O elimination from cyclo[CH(O)CHCHCHCHCH]* to give C₆H₆* and O* on the (111) facet of Rh was studied in r²SCAN+rVV10//rev-vdW-DF2 (remark: the same calculation in rev-vdW-DF2 missed its lab check; the slab's lower magnetic state isn't used), where its activation barrier from the adsorbed reactant equals 0.70 eV. the reaction Mo((CH3)3CN)2(HN(CH3)2)(N(CH3)2)N* → Mo((CH3)3CN)2(N(CH3)2)N* + HN(CH3)2* on Mo/N-terminated β-Mo2N(001) was studied in RPBE//rev-vdW-DF2 (remark: only an estimate, as no saddle converged; the top lies below the separated reactants or products), where its activation barrier from the adsorbed reactant equals -0.34 eV. Within rev-vdW-DF2, the conversion of Al(N(CH₃)₂)F₂(ad) to Al(N(CH₃)₂)F(ad) + F(ad) on the mixed Al/Ni termination of NiAl(110) (remark: this method missed its lab check) is found to have an activation barrier from the adsorbed reactant of 0.78 eV and an energy of the transition state relative to the gas-phase reactant of -1.51 eV. Within r²SCAN+rVV10//rev-vdW-DF2, AlH(CH₃)₂* dissociation to AlH(CH₃)* + CH₃* on the Al termination of θ-CuAl₂(001) at a precoverage of 21.9 Cu atoms nm⁻² (lateral cell area: 1.46 nm²) (remark: the same calculation in rev-vdW-DF2 missed its lab check on clean surfaces' barriers; the surface itself rearranges; the layer rearranges into a lower form than its reference; it may split as it lands; the layer has a lower arrangement that the search missed; counts from the reactant's rearranged layer; the top may be too high, as its layer is in a higher form than the reactant's; the layer is metastable) is found to have an activation barrier from the adsorbed reactant of 0.32 eV. Within rev-vdW-DF2, the reaction Ta(Cp)* → Ta* + (Cp)* on Si-terminated TaSi2(10-12) (remark: this method missed its lab check; the saddle has no imaginary mode on a rigid slab; DFT didn't follow the whole path; the top lies below the separated reactants or products) is found to have an activation barrier from the adsorbed reactant of 2.32 eV. the reaction Ir(cyclo[CCH2CH2CHCHCH2CH2CH])(EtCp)* → Ir(EtCp)* + cyclo[CCH2CH2CHCHCH2CH2CH]* on Ir(211) was studied in optB88-vdW//rev-vdW-DF2 (remark: the same calculation in rev-vdW-DF2 missed its lab check; the barrier may be far too high, as the path may not begin at the reactant's lowest pose; only an estimate, as no saddle converged), where its activation barrier from the adsorbed reactant equals 1.87 eV. the reaction Al(CH3O)I* → AlI* + CH3O* on Al-terminated Al3Ta(110) was studied in optB88-vdW//rev-vdW-DF2 (remark: the same calculation in rev-vdW-DF2 missed its lab check; the saddle has no imaginary mode on a rigid slab), where its activation barrier from the adsorbed reactant equals 0.72 eV. *SiF₃CH₃ → *SiF₂CH₃ + *F over Mo(110) was studied in r²SCAN+rVV10//rev-vdW-DF2 (remark: the same calculation in rev-vdW-DF2 missed its lab check; DFT didn't follow the whole path), where its activation barrier from the adsorbed reactant equals 0.23 eV and its energy of the transition state relative to the gas-phase reactant equals -0.23 eV.